DFT results

## Pb3Ge2SeTe4 (R3m, #160)
HSE06 results
average electron effective mass: 0.13 m_e

## Sc2YAlO6 (R-3)
LDA results
average electron effective mass: 1.67 m_e

## K2AlTlTe4 (I-42m, #121)
r²SCAN results
average electron effective mass: 0.36 m_e

## Hf4TiS6Se4 (P3m1)
r2SCAN+D3(BJ)-ATM results
remark: doubtful
average electron effective mass: 1.12 m_e

## Be3Zn2O5 (R3m, #160)
vdW-DF2 results
average electron effective mass: 0.58 m_e

## Ga5P2As2Sb (I-4m2, #119)
LDA results
average electron effective mass: 0.03 m_e

## Cs5CuAs2 (R-3m, #166)
r²SCAN results
average electron effective mass: 0.44 m_e

## In3GaAl2P4As2 (Cm, #8)
r²SCAN results
average electron effective mass: 0.11 m_e